According to HSE06, Bi$_{2}$SrBaO$_{2}$Se$_{3}$ [Cm] has a wavenumber of the lowest-lying optical phonon at the Brillouin zone centre (negative if imaginary) of 45.80 cm⁻¹. According to SevenNet-0 (machine-learned potential), CaLaNiCu intermetallic [Amm2] has a wavenumber of the lowest-lying optical phonon at the Brillouin zone centre (negative if imaginary) of 64.14 cm⁻¹. According to SevenNet-l3i5+D3(BJ) (machine-learned potential), CaClI [C2/m] ([001] axis strained uniaxially by +1.5%) has a wavenumber of the lowest-lying optical phonon at the Brillouin zone centre (negative if imaginary) of 37.16 cm⁻¹. According to GGA-PBEsol, CaLa$_{2}$Li$_{3}$ intermetallic [P4/mmm] has a wavenumber of the lowest-lying optical phonon at the Brillouin zone centre (negative if imaginary) of 49.58 cm⁻¹.